Calculated properties

Calculations on Hf2S3 (C2/m) with r²SCAN yield a heat of formation of -1.8 eV/atom.
With r2SCAN+U, we obtain for Ba3Cr4Sb(PO4)8 (P1) a heat of formation of -2.6 eV/atom.
Calculations on the scandium indium aluminum sulfide Sc7In24AlS48 (R3) with r2SCANh yield a heat of formation of -1.1 eV/atom.
With r²SCAN, we obtain for Hf4CN (Imma) a heat of formation of -1.0 eV/atom.
With HSE, we obtain for AlSi2P (I-42d) a heat of formation of 0.0 eV/atom.
With r²SCAN, we obtain for TiIn31P32 (P-43m) a heat of formation of -0.4 eV/atom.
Calculations on the strontium zirconium titanium oxide Sr4Zr3TiO12 (I4mm) with r2SCAN+rVV10 yield a heat of formation of -3.6 eV/atom.
Calculations on the magnesium hafnium bismuth nitride Mg15Hf48BiN16 (Fmm2) with r²SCAN yield a heat of formation of -0.8 eV/atom.
Calculations on the scandium platinum sulfide Sc7Pt2S2 (C2/m) with r²SCAN yield a heat of formation of -1.3 eV/atom.
Calculations on the yttrium gold telluride Y2AuTe (Cmcm) with r2SCAN+rVV10 yield a heat of formation of -1.3 eV/atom.
Calculations on the calcium thorium nitride CaTh3N4 (P63/mmc) (spin-unpolarized) with r²SCAN yield a heat of formation of -1.6 eV/atom.
With r²SCAN, we obtain for Pt3Au7 (C2/m) a heat of formation of 0.0 eV/atom.